DFT results

Within r2SCAN+rVV10, the ligand transfer F* + NbCl5 → Cl* + NbFCl4, which hands Cl to a top Si atom (originally bonded to 3 O and 1 F) on (101) surface of α-cristobalite SiO2 with 4.9 F/nm² (1.63 nm² cell) is found to have a Cl-Si separation at the saddle point (bond formed in the reaction) of 2.43 Å, a Nb-F separation at the saddle point (bond formed in the reaction) of 2.18 Å, a r(Nb-Cl) at the TS, bond broken of 2.51 Å, a r(F-Si) at the TS, bond broken of 1.74 Å and a lower bound on the imaginary frequency of the first-order saddle point of 56 cm-1.